MACE-MPA-0 (machine-learned potential) run on MoReS4, sheet, biaxial in-plane strain ε = -1.5% finished: energy relative to the unstrained cell = 8.774 meV/atom, mean in-plane stress, positive in tension = -3.175 N/m
GFN1-xTB (tight binding) run on 2H-SiC (P63mc), started as wurtzite finished: energy relative to the R3m structure = -631.8 meV/atom
r2SCAN run on WNb2CrN4 (P-3m1) (remark: not the ground state) finished: theoretical band gap = 0.00 eV
r²SCAN+D3(BJ) run on ZnPb3O4 (P4mm) finished: hole mass (harmonic mean over directions) = 1.719 m_e
PBE run on Ba3ZnP2S (P4/mmm), at 1.5 GPa finished: lowest optical phonon at the zone centre (negative if imaginary) = 29.32 cm⁻¹
LDA run on CsPt2Se3 (R-3m), +2% biaxial strain in the (10-10) plane finished: hole mass (harmonic mean over directions) = 0.884 m_e, energy relative to the unstrained cell = 3.722 meV/atom, mean in-plane stress, positive in tension = 1.124 GPa
r2SCAN run on Mg4Zn3O7 (R-3m) finished: volume = 9.5 Å³/atom
MACE-MPA-0 (machine-learned potential) run on Cu2InAlO4 (R-3m), +2% uniaxial strain along [0001] finished: volume = 12.4 Å³/atom